{"formula": "8-layer WS2 nanosheet with atomic planes ordered AbA BcB CaC AbA BcB CaC AbA BcB from bottom to top", "case": "stacking order: bottom → top, anions: uppercase", "xc": "optB86b-vdW", "remark": "not checked against measurements", "average electrostatic potential at the atoms of layer 2 relative to those of layer 1 (layers numbered from the bottom) [mV]": -49.5, "average electrostatic potential at the atoms of layer 3 relative to those of layer 2 (layers numbered from the bottom) [mV]": -57.6, "average electrostatic potential at the atoms of layer 4 relative to those of layer 3 (layers numbered from the bottom) [mV]": -57.8, "average electrostatic potential at the atoms of layer 5 relative to those of layer 4 (layers numbered from the bottom) [mV]": -57.9, "average electrostatic potential at the atoms of layer 6 relative to those of layer 5 (layers numbered from the bottom) [mV]": -57.8, "average electrostatic potential at the atoms of layer 7 relative to those of layer 6 (layers numbered from the bottom) [mV]": -57.9}
{"formula": "a 5-layer stack of WSe2 in AbA CaC AbA BcB CbC stacking", "case": "sites lettered from the bottom, anions in capitals", "xc": "r2SCAN+rVV10", "remark": "not checked against measurements", "average electrostatic potential at the atoms of layer 2 relative to those of layer 1 (layers numbered from the bottom) [mV]": 53.5, "net electron transfer from layer 1 to the overlying layer 2 [×10¹² cm⁻²]": -1.50, "average electrostatic potential at the atoms of layer 3 relative to those of layer 2 (layers numbered from the bottom) [mV]": -47.4, "net electron transfer from layer 2 to the overlying layer 3 [×10¹² cm⁻²]": 1.46, "average electrostatic potential at the atoms of layer 4 relative to those of layer 3 (layers numbered from the bottom) [mV]": -48.4, "net electron transfer from layer 3 to the overlying layer 4 [×10¹² cm⁻²]": 1.44}
{"formula": "5-layer stack of BN in Ab Ca Ab Bc Cb stacking", "case": "stacking order: bottom → top, anions: uppercase", "xc": "optB86b-vdW", "remark": "not checked against measurements", "average electrostatic potential at the atoms of layer 2 relative to those of layer 1 (layers numbered from the bottom) [mV]": -112.5, "average electrostatic potential at the atoms of layer 3 relative to those of layer 2 (layers numbered from the bottom) [mV]": 141.5, "average electrostatic potential at the atoms of layer 4 relative to those of layer 3 (layers numbered from the bottom) [mV]": 143.0, "average electrostatic potential at the atoms of layer 5 relative to those of layer 4 (layers numbered from the bottom) [mV]": -19.2}
{"formula": "a 5-layer stack of MoS2 in AbA BcB CaC AbA BaB stacking", "case": "sites lettered from the bottom, anions in capitals", "xc": "rev-vdW-DF2", "remark": "not checked against measurements", "average electrostatic potential at the atoms of layer 2 relative to those of layer 1 (layers numbered from the bottom) [mV]": -52.8, "average electrostatic potential at the atoms of layer 3 relative to those of layer 2 (layers numbered from the bottom) [mV]": -63.0, "average electrostatic potential at the atoms of layer 4 relative to those of layer 3 (layers numbered from the bottom) [mV]": -63.4, "average electrostatic potential at the atoms of layer 5 relative to those of layer 4 (layers numbered from the bottom) [mV]": -10.3}